First-principles data

Calculations on a Si atom (in C3H7Cl2Si; bonded to C and 2 Cl, and to O of the surface) of the adsorbed product of the step O-H* + Si(nPr)Cl3 → O-Si(nPr)Cl2* + HCl on amorphous SiO2 with a surface OH density of 4.1 nm⁻² (adsorption density 0.69 nm⁻²) with r2SCAN ΔSCF on r2SCAN+rVV10 geometries (remark: not checked against measurements; one small patch, and a learned potential made the glass; the surface is metastable, as it has a lower form; the product may have lower forms) yield a core-level Si 2p3/2 binding-energy shift (relative to Si bonded to C and 3 Cl in gaseous Si(nPr)Cl3) of -0.43 eV, an initial-state part of the Si 2p3/2 shift (relative to Si bonded to C and 3 Cl in gaseous Si(nPr)Cl3) of 0.04 eV and a final-state (screening) part of the Si 2p3/2 shift (relative to Si bonded to C and 3 Cl in gaseous Si(nPr)Cl3) of -0.47 eV.